First-principles data

At the embedded-cluster CASCI(3,5) on r2SCAN orbitals level, K2NaGaF6:Cr3+ (2 GPa) shows an E(²E_g) of 1.964 eV, a position of the ⁴T_2g absorption band of 1.849 eV, a Stokes shift (4T2) of 0.320 eV and an emission photon energy of 1.530 eV.